DFT results

We ran MACE-MPA-0 (machine-learned potential) on AlMo4S8 (F-43m, No. 216) (biaxially strained by +1.5% in the (001) plane) and found that its strain energy is 3.595 meV atom⁻¹ and its half-trace of the in-plane stress tensor (compression negative) is 2.060 GPa.
When Ga2InPSb2 (Imm2, No. 44) (+2.4% uniaxial deformation along [100], cell otherwise fixed) is calculated with DFT-PBEsol, the strain energy is 4.517 meV atom⁻¹ and the σ (uniaxial, tension positive) is 2.244 GPa.
We ran GFN1-xTB (tight binding) on Cu (+2.4% uniaxial deformation along [111], cell otherwise fixed) and found that its strain energy is 2.027 meV atom⁻¹ and its σ (uniaxial, tension positive) is 2.039 GPa.
We ran r²SCAN+rVV10 on MoWS4 (P-6m2, No. 187) (biaxially strained by +2% in the (0001) plane) and found that its strain energy is 12.89 meV atom⁻¹ and its half-trace of the in-plane stress tensor (compression negative) is 5.622 GPa.
When YIn2ScN4 (P3m1, No. 156) (biaxially strained by +3% in the (11-20) plane) is calculated with DFT-r2SCAN (remark: doubtful), the strain energy is 14.62 meV atom⁻¹.
We ran PET-MAD-S 1.6 (machine-learned potential) on Al2CuAg (R3m, No. 160) (biaxially strained by +2% in the (11-20) plane) and found that its strain energy is 5.899 meV atom⁻¹ and its half-trace of the in-plane stress tensor (compression negative) is 3.119 GPa.
We ran MACE-MPA-0 (machine-learned potential) on AuPtNb6 (Pm-3, No. 200) (biaxially strained by -2.4% in the (001) plane, cell otherwise fixed) and found that its strain energy is 32.25 meV atom⁻¹ and its half-trace of the in-plane stress tensor (compression negative) is -13.60 GPa.
When W2Li2O7 (P-1, No. 2) (biaxially strained by +2% in the (001) plane, cell otherwise fixed) is calculated with optB88-vdW, the strain energy is 4.767 meV atom⁻¹ and the half-trace of the in-plane stress tensor (compression negative) is 3.006 GPa.
We ran PET-OMAD-S (machine-learned potential) on Ta2LiRbO6 (Pmm2, No. 25) (+2% strain applied along the [100] axis) and found that its strain energy is 5.065 meV atom⁻¹ and its σ (uniaxial, tension positive) is 6.381 GPa.
We ran Stillinger-Weber (force field) on Zn4Hg4S5Se3 (Cm, No. 8) (+2% strain applied along the [100] axis) and found that its strain energy is 2.063 meV atom⁻¹ and its σ (uniaxial, tension positive) is 1.428 GPa.
When alpha-AlF3 (under +0.75% shear between [1-100] and [11-20]) is calculated with DFT-PBEsol, the strain energy is 0.147 meV atom⁻¹ and the shearing stress (τ) is 0.568 GPa.
We ran PET-OMat-S (machine-learned potential) on Zn2SeTe (R3m, No. 160) (biaxially strained by +0.5% in the (0001) plane) and found that its strain energy is 0.438 meV atom⁻¹ and its half-trace of the in-plane stress tensor (compression negative) is 0.507 GPa.